DFT results

Q: What does LDA give for rhombohedral HfMn3CuZn (R3m, #160) (remark: doubtful: it includes the strain energy of another functional's geometry)?
A: The ΔHf is -0.04 eV atom⁻¹.

Q: What does LDA give for NbMoRhAl5 (Pmm2) (remark: doubtful: it includes the strain energy of another functional's geometry)?
A: The ΔHf is -0.41 eV atom⁻¹.

Task: estimate the PBEsol result for TaNi2Si2 (I4/mmm).
Answer: ΔHf -0.58 eV atom⁻¹

Task: estimate the PBEsol result for orthorhombic Mn3Co (Pmmm, #47) (remark: doubtful).
Answer: ΔHf -0.01 eV atom⁻¹

Task: estimate the vdW-DF2 result for cubic HfPdAgGa (F-43m, #216).
Answer: ΔHf -0.25 eV atom⁻¹

Task: estimate the r2SCAN+D3(BJ)-ATM result for trigonal K3YNb2O8 (P-3m1, #164).
Answer: ΔHf -2.86 eV atom⁻¹

Task: estimate the PBEsol result for Nb4GeSn3 (P-43m).
Answer: ΔHf 1.29 eV atom⁻¹

Q: What does LDA give for orthorhombic W2Ru3Ag3 (Amm2, #38) (remark: doubtful: it includes the strain energy of another functional's geometry)?
A: The ΔHf is 0.43 eV atom⁻¹.

Task: estimate the SCAN+rVV10 result for rhombohedral ordered Ba0.5Ca0.5SO4 (R-3, #148).
Answer: ΔHf -2.54 eV atom⁻¹

Q: What does HSE06 give for CaCl2-type ruthenia?
A: The ΔHf is -0.98 eV atom⁻¹.
When RuO2 (tetragonal, P42/mnm) is measured, the formation enthalpy is -1.054 eV/atom (298 K).

Q: What does PBEsol give for trigonal Ga2AlP2As (P3m1, #156)?
A: The ΔHf is -0.41 eV atom⁻¹.

Task: estimate the LDA result for tetragonal Pt2AgAu5 (I4/mmm, #139).
Answer: ΔHf 0.01 eV atom⁻¹